{"formula": "RbAgHfTe3", "sg": "P21/m", "case": "(11-1) surface", "xc": "r2SCAN+rVV10", "surface energy γ [J/m²]": 0.44}
{"formula": "La2BiO2", "sg": "I4/mmm", "case": "(101) surface", "xc": "r²SCAN", "surface energy γ [J/m²]": 0.67}
{"formula": "Ti5P3", "sg": "Pnma", "case": "(111) surface", "xc": "r²SCAN", "surface energy γ [J/m²]": 1.82}
{"formula": "LiHg₂AlSe₄(101) slab", "sg": "I4̄", "xc": "r2SCAN+rVV10", "remark": "may be polar", "surface energy γ [J/m²]": 0.49}